First-principles data

| Formula | Space group | System | Theory | Remark | Result |
|---|---|---|---|---|---|
| YMnRuC₂ | #119 | iron dopant on a ruthenium site, 1 in 5 | PBEsol+DMFT | - | largest paramagnetic-state d-shell local moment at long times 0.709 μB; max. instantaneous d moment 1.998 μB |
| CeTi₂O₆ | #162 | - | PBEsol | without LO-TO splitting | highest-frequency Γ mode without LO–TO splitting 697 1/cm |
| L12 TiIr3 | Pm-3m | Pt substituting for Ti, 1 in 8 | PBEsol | - | D(E) averaged from about 0.4 eV below to about 0.4 eV above E_F 0.747 states/eV per atom |
| Hf3N | P6322 | - | HSE06 | - | D(E) averaged from about 0.4 eV below to about 0.4 eV above E_F 0.276 states/eV per atom |
| CuSbF6 | Fm-3m | Ti substituting for Sb, 1 in 4 | r2SCAN | - | D(E) averaged from about 0.4 eV below to about 0.4 eV above E_F 0.243 states/eV per atom; spin polarisation near the Fermi level -85.54 %; cell spin magnetic moment 1 μB; maximum local spin moment 0.318 μB |
| (110)-oriented Ba₅AuAg₄ surface | #123 | 11.3 Å film | HISS | - | calculated E_gap 0.00 eV |
| YbSn3 | Pm-3m | (111) surface, 10.7 Å film | r²SCAN+D3(BJ) | doubtful: it includes the strain energy of another functional's geometry | surface energy σ 0.69 J/m^2 |
| β-Si3N4 | P63/m | Pd substituting for Si, 1 in 18 | LDA | doubtful: it includes the strain energy of another functional's geometry | energy of substitution 8.86 eV |
| YMn₂Al₅ | #139 | - | PBEsol | - | D(E) averaged from about 0.4 eV below to about 0.4 eV above E_F 0.506 states/eV per atom; spin polarisation near the Fermi level -23.27 %; maximum local spin moment 2.145 μB |
| Pt₂SnBi | - | (001)-oriented film, about 15 Å thick ({10-10} on the underlying hexagonal axes), with Sb for the outermost Bi | N12 | - | WF 4.40 eV |
| (100)-oriented ScAlGe surface | #129 | 3.9 Å film | r2SCAN | - | D(E) averaged from about 0.2 eV below to about 0.2 eV above E_F 0.763 states/eV per atom |
| YbPdBi | F-43m | - | HSE06 | - | D(E) averaged from about 0.4 eV below to about 0.4 eV above E_F 0.984 states/eV per atom |
| NbCoP | #157 | neutral phosphorus monovacancy (9-fold site), 27-atom cell, from the pure elements | r²SCAN+rVV10 | - | energy of formation 2.55 eV |
| (110)-oriented chalcopyrite CuGaTe₂ surface | - | 4.2 Å film | r2SCAN | - | CBM depth below vacuum 3.69 eV |
| Mg5Ni | P-62m | neutral Mg vacancy (next to 10 Mg and 2 Ni), 36-atom cell | MS-B86bl | - | D(E) averaged from about 0.4 eV below to about 0.4 eV above E_F 0.457 states/eV per atom |
| Cs₃MnI₅ | #140 | neutral iodine monovacancy (next to 1 Mn), 36-atom cell | r2SCAN | - | mean outward NN displacement Δr around the defect 0.473 angstrom; maximum host-atom displacement 0.473 angstrom |
| ZrNb₃V₈ | #156 | neutral niobium monovacancy (next to 4 Nb and 12 V), 36-atom cell, from the pure elements | r2SCAN | - | energy of formation 5.67 eV |
| CdZn₂Se₂Te | #156 | neutral zinc monovacancy (next to 1 Se and 3 Te), 24-atom cell | LDA | - | calculated largest E_g near the Fermi energy 0.558 eV; calculated highest occupied to lowest unoccupied eigenvalue gap 0.000 eV |
| Y₄SnSiS₂ | #119 | - | vdW-DF | - | D(E) averaged from about 0.4 eV below to about 0.4 eV above E_F 0.262 states/eV per atom |
| cubic Laves phase TiCo₂ | - | - | vdW-DF2 | - | net magnetic moment μ 0.34 μB per atom |
| Cs₂SnHgBr₆ | #148 | neutral cesium monovacancy, 30-atom cell | PBEsol | - | mean outward NN displacement Δr around the defect 0.045 angstrom; maximum host-atom displacement 0.279 angstrom |
| CoPdGe4 | R-3m | neutral Pd-on-Co antisite, 24-atom cell | r2SCAN | - | D(E) averaged from about 0.4 eV below to about 0.4 eV above E_F 0.354 states/eV per atom |
| CuInSTe | Cc | (010) surface, 4.1 Å film | WC | - | CBM depth below vacuum 3.63 eV |
| (010)-oriented GaAl₂B₂N₅ surface | #44 | 21.4 Å film | PBEsol | - | VBM depth below vacuum 4.24 eV |